| compound | symmetry | system | method | result |
|---|---|---|---|---|
| orthorhombic HfPtPd2 | Cmcm, no. 63 | - | HSE12 | density of states within about 0.4 eV of the Fermi level 0.187 states/eV per atom |
| Ti2NbGe6 | - | (001)-oriented slab, about 14 Å thick ({0001} on the underlying hexagonal axes), with Hf for the outermost Ti | PBEsol | density of states within about 0.2 eV of the Fermi level 0.535 states/eV per atom |